DFT results

K (Fm-3m) | PBEsol (remark: doubtful: the k-mesh, or the interpolation on it, may be too coarse) | density of electronic states g(E) within roughly 0.2 eV on either side of the Fermi level: 0.763 states/eV per atom | mean carrier speed at the Fermi energy: 8.048 10⁵ m/s
MoGeSi (Cm, #8) | PBE | density of electronic states g(E) within roughly 0.2 eV on either side of the Fermi level: 0.134 states/eV per atom
InWAs<sub>3</sub> (R-3c, #167) | PBE | density of electronic states g(E) within roughly 0.2 eV on either side of the Fermi level: 0.494 states/eV per atom
alpha-scandium, biaxially strained by +0.75% in the (10-10) plane | PBEsol | density of electronic states g(E) within roughly 0.2 eV on either side of the Fermi level: 1.959 states/eV per atom | mean carrier speed at the Fermi energy: 2.383 10⁵ m/s | strain energy: 1.084 meV/atom | mean in-plane stress (negative in compression): 0.837 GPa
IrAl (P3m1, #156), biaxially strained by -3% in the (0001) plane | PBEsol | density of electronic states g(E) within roughly 0.2 eV on either side of the Fermi level: 0.598 states/eV per atom
Pt<sub>3</sub>Cd<sub>3</sub>SnSb (Pmm2, #25) | PBE | density of electronic states g(E) within roughly 0.2 eV on either side of the Fermi level: 0.309 states/eV per atom
Pb<sub>3</sub>C<sub>2</sub>Ge (P3m1, #156), +1.5% uniaxial strain parallel to [0001] | PW91 | density of electronic states g(E) within roughly 0.2 eV on either side of the Fermi level: 0.245 states/eV per atom
L12 Ni3Ge (Pm-3m) | SCAN (remark: doubtful) | density of electronic states g(E) within roughly 0.2 eV on either side of the Fermi level: 0.494 states/eV per atom
La4Se3S (Pm-3m) | PBE (remark: doubtful) | density of electronic states g(E) within roughly 0.2 eV on either side of the Fermi level: 0.642 states/eV per atom
diniobium nitride (P-3m1, #164) | WC | density of electronic states g(E) within roughly 0.2 eV on either side of the Fermi level: 0.393 states/eV per atom | mean carrier speed at the Fermi energy: 6.089 10⁵ m/s
Sr<sub>2</sub>TaSnO<sub>6</sub> (P4/mmm, #123) | LDA (remark: doubtful) | density of electronic states g(E) within roughly 0.2 eV on either side of the Fermi level: 0.113 states/eV per atom
ZrTaSi4 (Amm2) | PBE | density of electronic states g(E) within roughly 0.2 eV on either side of the Fermi level: 0.445 states/eV per atom